DFT results

Task: estimate the HSE06+D3 result for HgGaCl4 in P-1 (at 2 GPa).
Answer: calculated minimum direct band gap 3.980 eV

Task: estimate the MACE-MPA-0 (machine-learned potential) result for tetragonal La2PdZnAs2O2 in #115.
Answer: lowest optical-branch frequency at the BZ center (negative for an imaginary mode) 56.88 cm⁻¹

Q: What does LAK give for CrRuFeGa in F-43m (on the lattice of CrRuFeAl)?
A: The density of states within about 0.2 eV of the Fermi energy is 0.883 states/eV per atom, the average Fermi velocity is 2.429 10⁵ m/s, the spin polarisation of the electronic states near the Fermi level is -13.96 % and the maximum spin magnetic moment on a single atom is 2.840 Bohr magnetons.

Q: What does HISS give for orthorhombic Hf4Zr2CoBi2 in #38?
A: The atomic volume is 21.3 Å³ per atom.

Task: estimate the rev-vdW-DF2 result for hexagonal GeC in #194 (-3.6% strain along the [0001] axis, no transverse cell relaxation).
Answer: elastic strain energy 2.824 meV/atom and uniaxial normal stress (compression negative) -1.342 GPa

Task: estimate the r2SCAN result for AgAlTe2 in I-42d (+3% biaxial strain in the (100) plane, other dimensions held).
Answer: effective mass of electrons 0.13 m_e

Q: What does r2SCAN give for orthorhombic Ru2PtPdNi4 in #25?
A: The atomic volume is 12.5 Å³ per atom.

Q: What does PBEsol give for orthorhombic Y2TaCo2 in #71?
A: The atomic volume is 18.6 Å³ per atom.